Computed values

We ran PET-OMat-S (machine-learned potential) on TaGeAs in I4mm (remark: without LO-TO splitting) and found that its top optical phonon is 228 cm-1.

We ran AM05 on SrIr<sub>2</sub>As<sub>2</sub> in I4/mmm (remark: without LO-TO splitting) and found that its top optical phonon is 267 cm-1.

We ran r2SCAN+D3(BJ)-ATM on CdSiN<sub>2</sub> in I-42d (pressure: 20 GPa) (remark: without LO-TO splitting) and found that its top optical phonon is 1017 cm-1.

We ran MACE-MPA-0 (machine-learned potential) on AlInO<sub>2</sub> in I4mm (remark: without LO-TO splitting) and found that its top optical phonon is 545 cm-1.

We ran DFT-r2SCAN on RbPBr<sub>6</sub> in C2/m ((001) in-plane biaxial strain of +3%) (remark: without LO-TO splitting) and found that its top optical phonon is 342 cm-1.

We ran DFT-r2SCAN on LaMg in Cmcm (on the lattice of LaIn) (remark: without LO-TO splitting) and found that its top optical phonon is 274 cm-1.

When Ti<sub>2</sub>Sn<sub>2</sub>Te<sub>3</sub>SSe<sub>4</sub> in P1 (strained +3.6% in shear between [010] and [001]) is calculated with DFT-r2SCAN (remark: without LO-TO splitting), the top optical phonon is 404 cm-1.

We ran DFT-PBEsol on MoSi2-type Ti2Pd in I4/mmm (remark: without LO-TO splitting) and found that its top optical phonon is 319 cm-1.

We ran DFT-r2SCAN on PdTl<sub>2</sub>F<sub>6</sub> in Fm-3m (remark: without LO-TO splitting) and found that its top optical phonon is 589 cm-1.

When Zr<sub>4</sub>CdGa in I422 (-2% axial strain in the [110] direction) is calculated with DFT-r2SCAN (remark: without LO-TO splitting), the top optical phonon is 233 cm-1.

We ran rVV10 on SbAsS<sub>2</sub>F<sub>2</sub> in Pmn2<sub>1</sub> (remark: without LO-TO splitting) and found that its top optical phonon is 362 cm-1.

When CoGeN<sub>2</sub> in P6<sub>3</sub>/mmc is calculated with DFT-HSE06 (remark: without LO-TO splitting), the top optical phonon is 756 cm-1.

We ran DFT-HSE06 on KSeO<sub>4</sub> in P-1 (remark: without LO-TO splitting) and found that its top optical phonon is 987 cm-1.

We ran HSE06+D3(BJ) on Ba<sub>2</sub>AsPS<sub>6</sub> in R3 (using the Ca<sub>2</sub>AsPS<sub>6</sub> cell parameters) (remark: without LO-TO splitting) and found that its top optical phonon is 659 cm-1.

We ran PET-OMat-S (machine-learned potential) on Sc<sub>3</sub>C<sub>2</sub> in R-3m (remark: without LO-TO splitting) and found that its top optical phonon is 574 cm-1.

When MgGaInSe2Te2 in C2 is calculated with PET-MAD-S 1.6 (machine-learned potential) (remark: without LO-TO splitting), the top optical phonon is 268 cm-1.